{"formula": "a-InGaZnO4 obtained at a quenching rate of 270 K ps⁻¹", "case": "O atom (bonded to 2 In and 1 Ga; 3.71 Å from the defect) at an O vacancy (charge 0; the missing O was bonded to 2 In and 2 Zn; nearest metals Zn at 1.7 Å, In at 1.9 Å, In at 2.1 Å, Zn at 2.6 Å and Zn at 3.2 Å)", "xc": "DFT (r2SCAN)", "remark": "not checked against measurements; a learned potential made the glass; with the core hole its sign may differ", "initial-state contribution to the O 1s binding energy shift from the average over O atoms in the defect-free film [eV]": 0.18, "defect-induced initial-state shift in the O 1s binding energy of the same atom [eV]": -0.05}